Simulation summary

Crystal  Space group  System  Theory  Result
Cl  No. 61  -  HSE06+D3  calculated Eg (direct) 4.129 eV; directionally averaged hole effective mass (harmonic mean) 3.955 m₀
C9H5N  No. 2  -  PBEsol+D3  calculated Eg (direct) 2.952 eV
Au2InGaSe2Te2  C2  -  B3LYP  calculated Eg (direct) 0.464 eV
LaO8Ta2Y  No. 3  -  HSE06  calculated Eg (direct) 5.835 eV
C6H14N4O4Te2  No. 2  at 2 gigapascals  r2SCAN+SOC  calculated Eg (direct) 1.674 eV
C3H3BrN2O3  No. 11  -  r2SCAN+D3(BJ)  calculated Eg (direct) 3.322 eV
BeSiTe4Tl2  No. 42  -  HSE06  calculated Eg (direct) 0.705 eV
As2BiCa4Mg2Sb  No. 8  uniaxial strain ∥ [001]: +1%  LAK  calculated Eg (direct) 1.274 eV